Simulation summary

We ran r2SCAN on Cu segregated at the Σ9 (221)[1-10] symmetric tilt grain boundary in bcc Mo (most stable site, one solute atom per 0.89 nm²) and found that its shortest Cu-Mo distance from the solute is 2.41 Å, its Bader charge of the Cu solute is -0.63 e and its Voronoi volume of the Cu solute is 14.2 Å³.
When Cu at the coincidence interface of Mo(110) with O-terminated α-quartz SiO2(0001) (most stable site, one solute atom per 1.19 nm², matched at 17:6 surface cells, rotated by 4.7°, SiO2 strained by -0.9% and -4.3%) is calculated with r2SCAN (remark: an idealized interface, with no sites tried inside the SiO2; the partner has distorted), the shortest Cu-Mo distance from the solute is 2.50 Å, the shortest Cu-O distance from the solute is 3.26 Å, the Bader charge of the Cu solute is -0.29 e and the Voronoi volume of the Cu solute is 16.7 Å³.